{"compound": "a-InGaZnO4", "system": "In atom (bonded to 5 O; 2.41 Å from the defect) at an O vacancy holding two H (charge +2; as one H on metal and a hydroxyl; the missing O was bonded to 2 Ga and 1 Zn; nearest metals Ga at 2.0 Å, Zn at 2.1 Å, Ga at 2.5 Å, Ga at 3.1 Å and In at 3.4 Å)", "method": "HSE06 on r²SCAN geometries", "remark": "such values missed their lab check, which had only other elements; a learned potential made the glass", "¹¹⁵In quadrupolar coupling constant C_Q [MHz]": 201}
{"compound": "trigonal tellurium", "space_group": "P3121", "system": "interstitial nickel atom (Ni_i)", "method": "r²SCAN+rVV10", "Bader charge of the Ni atom in charge state +1 [e]": 0.15, "Bader charge of the Ni atom in charge state 0 [e]": 0.06}
{"compound": "the gas-phase dissociation PbMe2 → PbMe + CH3", "method": "PBE0-D3(BJ)//ωB97X-D3(BJ)", "remark": "not checked against measurements", "bond dissociation energy at 0 K [eV]": 1.84}
{"compound": "gaseous SiHFBr", "system": "name: bromofluorosilyl radical", "method": "ωB97X-D3(BJ)", "Hirshfeld charge q(Si) [e]": 0.34, "Hirshfeld charge q(H) [e]": -0.05, "Hirshfeld charge q(F) [e]": -0.20, "Hirshfeld charge q(Br) [e]": -0.09, "Hirshfeld spin population on the Si atom": 0.72, "Hirshfeld spin population on the H atom": 0.09}
{"compound": "an isolated pair of neutral O and Sb atoms", "system": "lowest electronic state found, relative to the separate atoms", "method": "scalar-relativistic CCSD(T)", "remark": "not checked against measurements", "interatomic potential energy U(r) at r = 0.2 Å [eV]": 7608.0, "interatomic potential energy U(r) at r = 0.25 Å [eV]": 4694.4, "interatomic potential energy U(r) at r = 0.3 Å [eV]": 3083.3, "interatomic potential energy U(r) at r = 0.35 Å [eV]": 2143.3, "interatomic potential energy U(r) at r = 0.4 Å [eV]": 1548.8, "interatomic potential energy U(r) at r = 0.45 Å [eV]": 1134.3}
{"compound": "rutile SnO2", "space_group": "P42/mnm", "system": "Fe on Sn's site, charge 0, spin 2, about D2h symmetry, nucleus: O with 2 Sn at 2.03 to 2.04 Å and 1 Fe at 2.06 Å, 2.06 Å from the atom with the most spin, mean of 2 alike", "method": "DD-PBE0 on HSE06 geometries", "Fermi contact hyperfine coupling a_iso of ¹⁷O [MHz]": -20.1, "¹⁷O anisotropic HFCC A_aniso (A∥ = A_iso + 2A_aniso) [MHz]": -3.33, "¹⁷O NQCC [MHz]": 6.27, "net unpaired spin inside the atomic Voronoi polyhedron [electrons]": 0.106}
{"compound": "the gas-phase reaction [CdBr2]2 → 2 CdBr2", "method": "CCSD(T)//PBE0-D3(BJ)", "remark": "not checked against measurements", "dissociation enthalpy at 298 K [kJ/mol]": 87.1}
{"compound": "Si(100)-(2×1) passivated with one H per dimer atom (two per dimer)", "system": "etch step (*Si)2(*SiH)SiF + HF(g) + HF(g) → (*Si)(*SiH)SiF2 + *SiH + HF(g) (HF breaking the Si-Si back bond, with a second HF as the proton's relay), simulation cell with a 1.18 nm² cross-section parallel to the surface", "method": "ωB97M-V//r²SCAN+rVV10 with a CCSD(T) cluster correction", "remark": "r2SCAN+rVV10 missed its lab check on barriers", "activation energy from the adsorbed state [eV]": 1.65, "TS energy relative to separated reactants [eV]": 0.95, "barrier for the reverse step, starting from an intermediate [eV]": 2.02}
{"compound": "L12 Ir3V", "system": "single-crystalline, specularity parameter p = 0, average over crystal orientations", "method": "RPBE + a Boltzmann size-effect model", "remark": "not checked against measurements; its bulk resistivity comes from a calculation that missed its lab check", "resistivity at 295 K for a film thickness of 5 nm [μΩ-cm]": 23.2, "resistivity at 295 K for a film thickness of 10 nm [μΩ-cm]": 18.0, "resistivity at 295 K for a film thickness of 20 nm [μΩ-cm]": 15.3, "resistivity at 295 K for a film thickness of 50 nm [μΩ-cm]": 13.6}
{"compound": "amorphous In-Ga-Zn-O (In:Ga:Zn = 3:1:2)", "system": "O atom (bonded to 1 In, 1 Ga and 1 Zn at 1.87 to 2.16 Å), defect-free, melt-quenched sample 6", "method": "HSE06 on r²SCAN geometries", "remark": "such values missed their lab check; a learned potential made the glass", "C_Q(¹⁷O) [MHz]": 3.18}
{"compound": "thermal ALD cycle Mo(C6H6)2/purge/O3/purge/H2/purge for Mo growth on Mo(321)", "system": "doses: 10 Pa for 2 s then 100 Pa for 10 s then 100 Pa for 10 s, with 5 s purges", "method": "a mean-field microkinetic model on optB88-vdW//rev-vdW-DF2 (worse than guessing on published processes)", "remark": "this model missed its lab check; every site acts as a step edge in the model; the precursor already loosens a ligand as it lands; the model has no sink for the precursor's carbon, so any that stays limits growth; no sign that the precursor is stable; saturation is unsure, as dense layers rebuild the surface", "highest temperature of the ALD window, scanned from 50 to 400 °C [°C]": 400}
{"compound": "Rh(CH2CHCH2)3 + BCl3 → Rh(CH2CHCH2)2Cl + BCl2CH2CHCH2 (gas-phase ligand exchange)", "method": "transition-state theory with Eckart tunneling on ωB97M-V//ωB97X-D3(BJ)", "remark": "not checked against measurements; overstated, as the saddle lies below the reactants", "high-pressure-limit log₁₀(reaction efficiency per collision) at 100 °C": -4.4, "high-pressure-limit log₁₀(reaction efficiency per collision) at 200 °C": -4.8, "high-pressure-limit log₁₀(reaction efficiency per collision) at 300 °C": -5.1, "high-pressure-limit log₁₀(reaction efficiency per collision) at 400 °C": -5.3}
{"compound": "amorphous SiO2 with 4.1 OH per nm²", "system": "band of the antisymmetric Si-O stretch of O bonded to two Si (mixed with the antisymmetric N-C stretch of CH3 bonded to N; rock of CH3 bonded to N; one mode per cell) at the reacting site after the step O-H* + SiMe2(NMe2)2 → O-SiMe(NMe2)2* + CH4, 1.5 nm² cell", "method": "r²SCAN+rVV10", "remark": "not checked against measurements; one small patch, and a learned potential made the glass; the product may have lower forms", "absolute IR intensity A per cell (E-field perpendicular to the surface) [km/mol]": 110}
{"compound": "dissociative electron capture by gaseous ZrCl3(OSiH3) to give ZrCl2(OSiH3)⁻ and atomic chlorine", "method": "r²SCAN-D4//ωB97X-D3(BJ)", "remark": "not checked against measurements", "Eth (thermochemical, 0 K) [eV]": 4.04}
{"compound": "gaseous RhCl2(NH2)", "system": "name: amidodichlororhodium", "method": "ωB97M-V//ωB97X-D3(BJ)", "remark": "not checked against measurements", "E(neutral) − E(anion) at the anion's equilibrium geometry [eV]": 3.45}
{"compound": "m-HfO2(-111), clean surface", "system": "ligand transfer O* + BF3 → O-BF2* + F*, which hands F to a top Hf atom (originally bonded to 6 O), simulation cell with a 1.31 nm² cross-section parallel to the surface", "method": "r²SCAN+rVV10", "remark": "not checked against measurements; a higher saddle may lie on the way; the saddle covers only a later part of the step; the saddle covers only part of the step", "reverse barrier [eV]": 0.02}
{"compound": "isolated neutral As–Ru diatomic system", "system": "lowest-energy state found, with respect to the isolated atoms", "method": "scalar-relativistic LDA", "remark": "not checked against measurements", "interatomic potential energy U(r) at r = 1.3 Å [eV]": 34.80, "interatomic potential energy U(r) at r = 1.4 Å [eV]": 19.38, "interatomic potential energy U(r) at r = 1.5 Å [eV]": 9.600, "interatomic potential energy U(r) at r = 1.6 Å [eV]": 3.432, "interatomic potential energy U(r) at r = 1.8 Å [eV]": -2.647, "interatomic potential energy U(r) at r = 2 Å [eV]": -4.431}
{"compound": "a bilayer of WSSe (Se-W-S from the bottom) on WSe2 in AbA AcA stacking", "system": "sites lettered from the bottom, anions in capitals, strained to a common lattice", "method": "HSE06-D3(BJ) on r²SCAN+rVV10 geometries", "remark": "not checked against measurements; sensitive to the layer spacing, which this method didn't relax", "energy relative to AbA BaB stacking [meV per unit cell]": 136.44}
{"compound": "MoSi2", "space_group": "I4/mmm", "system": "randomly placed Mo vacancies, 3.2 per 100 lattice sites, or 10% of the Mo sites", "method": "r²SCAN on PBEsol geometries", "approximate percentage of the projected density of states at EF on Mo atoms [%]": 74, "approximate percentage of the projected density of states at EF on Si atoms [%]": 26}
{"compound": "wurtzite aluminum nitride", "space_group": "P63mc", "system": "aluminum-site tin (SnAl), charge state +1, free-carrier scattering neglected, directionally averaged", "method": "r²SCAN + T-matrix and Boltzmann transport", "remark": "this method missed its lab check on dopants that give free carriers; the defect's scattering is probably a little low", "defect concentration at which κ_latt(300 K) is 10% below its defect-free value [cm^-3]": 2.6e+18, "defect concentration at which κ_latt(300 K) is 50% below its defect-free value [cm^-3]": 5.5e+19}
{"compound": "zinc-blende gallium arsenide", "space_group": "F-43m", "system": "interstitial platinum atom (Pt_i)", "method": "DD-RSH-CAM", "remark": "a lower state may be missing; unreliable, as a larger cell changes the relaxation energy greatly; this method missed its lab check on levels", "avg. phonon energy (e⁻ capture at q = +1) [meV]": 22}
{"compound": "clean W(100) surface", "system": "one impact of a neutral 8 eV He atom, incident along the normal, on a line that passes 0.53 Å from W at the top and 1.73 Å from W 1.5 Å below the top, slab at 0 K", "method": "r²SCAN molecular dynamics", "remark": "one trajectory, not a mean", "maximum He penetration depth (measured from the highest target atom, negative above it) [Å]": -1.10, "closest-approach distance r_min of the projectile to any tungsten atom [Å]": 1.26, "energy of the most energetic W recoil in the target [eV]": 0.43}
{"compound": "gaseous PbI4", "system": "name: lead tetraiodide", "method": "ωB97M-V//ωB97X-D3(BJ)", "remark": "not checked against measurements; probably a little low, as the bonds to iodine come out too short", "VEA [eV]": 2.75, "E(neutral) − E(anion) at the anion's equilibrium geometry [eV]": 3.74}
{"compound": "HCO* dissociation to CO* + H* on the IrAl(110) surface exposing both Al and Ir", "method": "r²SCAN+rVV10//rev-vdW-DF2", "remark": "not checked against measurements", "reaction energy with each species adsorbed separately [eV]": -1.27}